DFT results

r2SCAN meta-GGA run on Pca2₁ ZrO2 with 3.12% Ga on cation sites and 1.56% F on anion sites, stress-free, one quasi-random Zr31GaO63F cell, uniform polarization reversal with the polar and spacer layers swapping roles (remark: not checked against measurements) finished: energy of the reversed state relative to the start, with the dopants left in place = 15.2 meV per formula unit, spontaneous polarization (half the charge switched along c) = 47.8 μC/cm²
r2SCAN meta-GGA run on Gd,Sc-codoped polar orthorhombic (Pca2_1) Hf0.5Zr0.5O2 with Gd on 3.12% and Sc on 3.12% of the cation sites and compensating vacancies on 1.56% of the O sites, stress-free, one quasi-random Hf15Zr15GdScO63 cell, uniform polarization reversal with the polar and spacer layers swapping roles (remark: not checked against measurements) finished: energy of the reversed state relative to the start, with the dopants left in place = 10.1 meV per formula unit, spontaneous polarization (half the charge switched along c) = 46.8 μC/cm²
DFT-LDA run on ferroelectric orthorhombic (Pca2_1) Hf0.25Zr0.75O2 with 3.12% uncompensated oxygen vacancies (per O site), stress-free, one quasi-random Zr24Hf8O62 cell, uniform polarization reversal with the polar and spacer layers swapping roles (remark: not checked against measurements; an electronic state is unsure) finished: energy of the reversed state relative to the start, with the dopants left in place = 11.5 meV per formula unit, spontaneous polarization (half the charge switched along c) = 58.0 μC/cm²
DFT (PBEsol) run on polar orthorhombic (Pca21) Hf0.5Zr0.5O2 with Sc on 6.25% of the cation sites and compensating vacancies on 1.56% of the O sites, (111) film at -2% biaxial strain, one quasi-random Hf15Zr15Sc2O63 cell, uniform polarization reversal with oxygen crossing the cation planes, through Pbcm (remark: not checked against measurements) finished: energy of the reversed state relative to the start, with the dopants left in place = 8.6 meV per formula unit, spontaneous polarization (half the charge switched along c) = 65.6 μC/cm²
r2SCAN+rVV10 run on polar orthorhombic (Pca21) Hf0.5Zr0.5O2 with Mg on 3.12% of the cation sites and compensating vacancies on 1.56% of the O sites, (001) film at +2% biaxial strain, one quasi-random Zr16Hf15MgO63 cell, uniform polarization reversal with the polar and spacer layers swapping roles (remark: not checked against measurements) finished: energy of the reversed state relative to the start, with the dopants left in place = 10.7 meV per formula unit, spontaneous polarization (half the charge switched along c) = 43.0 μC/cm²
r2SCAN meta-GGA run on polar orthorhombic (Pca21) HfO2 with Zr on 25% of the cation sites, stress-free, one quasi-random Hf24Zr8O64 cell, uniform polarization reversal with the polar and spacer layers swapping roles (remark: not checked against measurements) finished: energy of the reversed state relative to the start, with the dopants left in place = 0.1 meV per formula unit, spontaneous polarization (half the charge switched along c) = 52.1 μC/cm²
r2SCAN+rVV10 run on polar orthorhombic (Pca21) HfO2 with Al on 6.25% of the cation sites and compensating vacancies on 1.56% of the O sites, (111) film at -1% biaxial strain, one quasi-random Hf30Al2O63 cell, uniform polarization reversal with the polar and spacer layers swapping roles (remark: not checked against measurements) finished: energy of the reversed state relative to the start, with the dopants left in place = 17.4 meV per formula unit, spontaneous polarization (half the charge switched along c) = 44.1 μC/cm², spontaneous polarization (normal to the film) = 26.1 μC/cm²
DFT (PBEsol) run on polar orthorhombic (Pca21) Hf0.5Zr0.5O2 with Al on 6.25% of the cation sites and compensating vacancies on 1.56% of the O sites, (111) film at 0% biaxial strain, one quasi-random Hf15Zr15Al2O63 cell, uniform polarization reversal with the polar and spacer layers swapping roles (remark: not checked against measurements) finished: energy of the reversed state relative to the start, with the dopants left in place = 22.4 meV per formula unit, spontaneous polarization (half the charge switched along c) = 42.7 μC/cm²
r2SCAN+rVV10 run on Al,Ta-codoped polar orthorhombic Hf0.5Zr0.5O2 (Pca2₁) with 3.12% Al and 3.12% Ta on the cation sites, stress-free, one quasi-random Hf15Zr15AlTaO64 cell, uniform polarization reversal with the polar and spacer layers swapping roles (remark: not checked against measurements) finished: energy of the reversed state relative to the start, with the dopants left in place = -1.6 meV per formula unit, spontaneous polarization (half the charge switched along c) = 51.2 μC/cm²
DFT (PBEsol) run on In,Ta-codoped polar orthorhombic Hf0.5Zr0.5O2 (Pca2₁) with 6.25% In and 6.25% Ta on the cation sites, stress-free, one quasi-random Hf14Zr14In2Ta2O64 cell, uniform polarization reversal with the polar and spacer layers swapping roles (remark: not checked against measurements) finished: energy of the reversed state relative to the start, with the dopants left in place = 0.5 meV per formula unit, spontaneous polarization (half the charge switched along c) = 54.1 μC/cm²
DFT (PBEsol) run on La,Nb-codoped polar orthorhombic HfO2 (Pca2₁) with 6.25% La and 6.25% Nb on the cation sites, stress-free, one quasi-random Hf28La2Nb2O64 cell, uniform polarization reversal with the polar and spacer layers swapping roles (remark: not checked against measurements) finished: energy of the reversed state relative to the start, with the dopants left in place = -2.5 meV per formula unit, spontaneous polarization (half the charge switched along c) = 52.6 μC/cm²
DFT-LDA run on polar orthorhombic (Pca21) HfO2 with Gd on 3.12% of the cation sites, Sc on 3.12% of the cation sites and compensating vacancies on 1.56% of the O sites, stress-free, one quasi-random Hf30GdScO63 cell, uniform polarization reversal with the polar and spacer layers swapping roles (remark: not checked against measurements) finished: energy of the reversed state relative to the start, with the dopants left in place = 20.2 meV per formula unit, spontaneous polarization (half the charge switched along c) = 53.3 μC/cm²